Calculated properties

| formula | space group | case | method | remark | result |
|---|---|---|---|---|---|
| AgCuTiTe₃ | C2/m, monoclinic | - | HSE06+SOC | - | undoped Seebeck coefficient along the best-conducting direction at 600 K 3 μV K⁻¹; undoped Seebeck coefficient along the best-conducting direction at 900 K 7 μV K⁻¹ |
| Y2IrGe2 | P4/mbm | 193Ir Mössbauer spectrum | DFT-r2SCAN | - | electric quadrupole splitting at the iridium nucleus -0.23 mm/s; principal EFG component V_zz at the Ir site -1.52 ×10²¹ V/m²; quadrupole asymmetry parameter for iridium 0.00 |
| K₂LiMnAs₂ | Ibam, orthorhombic | - | r2SCAN+SOC | - | MCA constant 0.14 MJ/m³; magnetic anisotropy ΔE 0.13 meV per magnetic atom; anisotropy field 1.1 T; κ (magnetic hardness) 1.32; upper bound on (BH)_max 20 kJ/m³ |
| thenardite-type silver sulfate | - | - | DFT-r2SCAN | - | root-mean-square displacement of silver atoms along a at 298 K 0.157 Å; root mean square displacement (RMSD) of Ag along the crystallographic b axis at 298 K 0.168 Å; root mean square atomic displacement (Ag, ∥ c, 298 K) 0.135 Å; root-mean-square displacement of sulfur atoms along a at 298 K 0.122 Å; root mean square displacement (RMSD) of S along the crystallographic b axis at 298 K 0.130 Å; root mean square atomic displacement (S, ∥ c, 298 K) 0.111 Å |
| Y₃ScS₆ | P2₁/m, monoclinic | positive charge carriers (holes) | r2SCAN+SOC | - | thermopower at room temperature for a doping level of 1e+21 cm⁻³ 8 μV K⁻¹ |
| SrCu₂Au₃ | P6/mmm, hexagonal | 197Au Mössbauer effect | DFT-r2SCAN | - | electric quadrupole splitting at the gold nucleus -2.43 mm/s; principal EFG component V_zz at the Au site -20.4 ×10²¹ V/m²; quadrupole asymmetry parameter for gold 0.89 |
| monolayer PbI2 on Y(0001) | - | - | r2SCAN+rVV10 with HSE06 band edges | the sheet didn't stay whole; this method failed a lab check: a barrier's change between two contacts, against spectra | electron injection barrier 1.482 eV |
| CdGaCrO₄ | Imma, orthorhombic | - | r2SCAN+SOC | - | MCA constant 0.021 MJ/m³; magnetic anisotropy ΔE 0.011 meV per magnetic atom |
| CuHg₂GaTe₄ | I4̄2m, tetragonal | - | HSE06+SOC | - | intrinsic charge-carrier density (n_i, 300 K) 8.1e+14 cm^-3; intrinsic charge-carrier density (n_i, 600 K) 1.1e+17 cm^-3; intrinsic charge-carrier density (n_i, 900 K) 8.2e+17 cm^-3 |
| Sc₄AuIn₃ | P4/mmm, tetragonal | - | DFT-r2SCAN | - | principal EFG component V_zz at the Au site 7.56 ×10²¹ V/m²; quadrupole asymmetry parameter for gold 0.00; Au quadrupolar coupling constant C_Q (absolute value) 100 MHz; highest zero-field quadrupole resonance frequency of the Au nuclei 50.0 MHz |
| Fd-3m C(110) on P-6m2 InSe(0001) | - | - | r2SCAN+rVV10 with HSE06 band edges | - | valence band offset E_v(C) − E_v(InSe) -0.92 eV; conduction band offset E_c(C) − E_c(InSe) 3.28 eV |
| ilmenite-type CuVO3 | R-3 | Cl on O's site, in the growth that favours it most | r2SCAN with HSE06 band edges | further charges may be stable | formation energy at the VBM for charge state +1 1.03 eV |
| Sr4Pt2Au | R-3m | 197Au Mössbauer spectrum | DFT-r2SCAN | - | electric quadrupole splitting at the gold nucleus -0.23 mm/s; principal EFG component V_zz at the Au site -2.19 ×10²¹ V/m²; quadrupole asymmetry parameter for gold 0.00 |
| LaBi6O4(PO4)4 | P-1 | - | DFT-r2SCAN | - | V/N 14 Å3/atom |
| CuCrZrS4 | P2/m | - | r2SCAN+SOC | - | Cr orbital moment for magnetization along the b axis -0.018 μB; Cr orbital magnetic moment (spin quantization axis along [1 0 0.14]) -0.016 μB |
| La₅B₄N₉ | Pbcm, orthorhombic | electrons as charge carriers | DFT-HSE06 | - | thermopower at 600 K for a doping level of 1e+18 cm⁻³ -648 μV K⁻¹; thermopower at 600 K for a doping level of 1e+19 cm⁻³ -450 μV K⁻¹; thermopower at 600 K for a doping level of 1e+20 cm⁻³ -257 μV K⁻¹; thermopower at 600 K for a doping level of 1e+21 cm⁻³ -87 μV K⁻¹ |